Task: estimate the SCC-DFTB (tight binding) result for Ag in Fm-3m, no. 225.
Answer: mean density of states in a window of roughly ±0.2 eV centred on EF 0.338 states/eV per atom and ⟨vF⟩ 11.65 10⁵ m/s

Task: estimate the r2SCAN+rVV10 result for InAu2SnBi in C2/m.
Answer: mean density of states in a window of roughly ±0.2 eV centred on EF 0.396 states/eV per atom

Q: What does GAM give for a (010) slab of Ni3AsS (thickness ≈ 13 Å, indices referred to the ordered cell)?
A: The mean density of states in a window of roughly ±0.2 eV centred on EF is 0.724 states/eV per atom.

Q: What does vdW-DF give for the (11-20) surface plane of Ti4C2GeSn in P-6m2, no. 187 (slab thickness = 4.7 Å)?
A: The mean density of states in a window of roughly ±0.2 eV centred on EF is 0.564 states/eV per atom.

Task: estimate the GGA-PBEsol result for the (100) surface plane of Co2Y2Mg3 in Cmmm, no. 65 (slab thickness = 5.6 Å).
Answer: mean density of states in a window of roughly ±0.2 eV centred on EF 1.013 states/eV per atom

Task: estimate the r²SCAN result for the (010) surface plane of TiZr2C2 in C2/m, no. 12 (slab thickness = 4.7 Å).
Answer: mean density of states in a window of roughly ±0.2 eV centred on EF 0.688 states/eV per atom

Task: estimate the GGA-PBEsol result for the (11-20) surface of CrMo3C2N2 in P3m1 (4.2 Å film).
Answer: mean density of states in a window of roughly ±0.2 eV centred on EF 0.699 states/eV per atom

Q: What does HISS give for the (10-10) surface of HfPtGe in P-62m (17.4 Å film)?
A: The mean density of states in a window of roughly ±0.2 eV centred on EF is 0.310 states/eV per atom.